Simulation summary

crystal	space group	system	theory	remark	result	experiment
Fe₈Ni	I4/mmm, #139	-	r2SCAN	-	K0 185 GPa	-
Ba₂₄Zr₅MoO₃₆	P3̄, #147	-	r2SCAN	the magnetic order is undecided	largest atomic magnetic moment 1.01 μ_B; μ0M 0.02 T; E(lowest non-FM order) − E(FM) 0.0 meV per magnetic atom	-
LaP₇	P2₁/c, #14	-	r2SCAN+rVV10	-	heat of formation -0.5 eV atom⁻¹	-
Cs₄Na₃CaAu₈	Pm, #6	-	r2SCAN	-	atomic volume 33 Å³ per atom	-
TiGeO3	R-3	(0001) surface, against: CdTe	band alignment (HSE06, as a correction to r2SCAN)	-	HSE06 conduction band offset relative to CdTe 0.53 eV; HSE06 valence band offset (hole barrier) from CdTe 0.01 eV; minimum band offset relative to CdTe (HSE06) 0.01 eV	-
Ge (germanium)	-	-	HSEsol	-	calculated lowest direct bandgap 0.91 eV; calculated band gap with SOC 0.67 eV; theoretical density 5.40 g cm⁻³; formation energy with respect to competing phases 0 meV per atom	density = 5.4 g/cm³ (diamond structure)
ordered Mg₀.₂₅Hg₀.₂₅Cd₀.₅S	I4̄2m, #121	-	HSE06	-	calculated lowest direct bandgap 2.17 eV; calculated band gap with SOC 2.16 eV; theoretical density 4.83 g cm⁻³; formation energy with respect to competing phases 8 meV per atom	-
Ce₄Ni₃Ga (001) surface	Pmm2, #25	slab: large	r2SCAN	-	O adsorption energy (r2SCAN) -2.36 eV	-
Sc₃TiN₄ (201) surface	Cmmm, #65	-	RPBE	on (201), with the saddle 0.20 eV below the gas	RPBE energy barrier for dissociative chemisorption of H₂O(g) 0.00 eV	-
CoSi31B16P16	C2	-	r2SCAN	-	K0 124 GPa	-
Pd₄Au₃In	I4/mmm, #139	-	r2SCAN	-	atomic volume 16 Å³ per atom	-
CaPbTe₂	P4/mmm, #123	-	r2SCAN, over all directions	-	average electron effective mass 0.18 mₑ	-
Ta2Cr3Si	P63/mmc	(10-10) surface, no spin	r2SCAN+rVV10	-	vacuum work function 4.6 eV	-
Cu8Ti15NbO40	P1	-	HSE06	-	atomic volume 11 Å³ per atom	-
Ag₂TiO₃ (silver metatitanate)	C2/c, #15	-	r2SCAN	-	clamped-ion permittivity ε∞ computed with the r2SCAN functional 6.23	-
TlCu₃Te₃ (0001) surface	R3̄, #148	-	r2SCAN	-	vacuum work function 3.7 eV	-
LiNbO3-type lithium metatantalate	-	point defect Ru_Ta	the study of a defect (r2SCAN, against HSE06's band edges)	-	defect formation energy for a midgap Fermi level, minimized over the allowed atomic chemical potentials 0.62 eV	-
VW₃ (331) surface	Fm3̄m, #225	-	r2SCAN	-	vacuum work function 4.5 eV	-
YPt5As	P4/mmm	-	r2SCAN	-	theoretical density 15.87 g cm⁻³; formation energy with respect to competing phases -24 meV per atom; cohesive energy (E_coh) 5.82 eV atom⁻¹; total DOS at the Fermi energy 0.26 per eV per atom	-
K3GdI3Cl3	R3	-	r2SCAN+rVV10	-	shear modulus of elasticity 4 GPa; E-modulus 12 GPa	-
Heusler LiAg₂Sn	-	-	r2SCAN	-	shear modulus of elasticity 19 GPa; E-modulus 52 GPa	-
Mn₅Co₆Ga	Immm, #71	-	r2SCAN	-	shear modulus of elasticity 122 GPa; E-modulus 305 GPa	-
SrI₂ (strontium diiodide)	Pbca, #61	(021) face	r2SCAN	-	specific surface energy 0.2 J/m2	-
Ca₂Mg(CO₃)₃ (101̄4) surface	P3̄c1, #165	-	DD-RSH-CAM, as a correction to r2SCAN+rVV10	-	IP (DD-RSH-CAM) 9.40 eV; depth of the DD-RSH-CAM conduction band minimum below the vacuum level -0.56 eV	-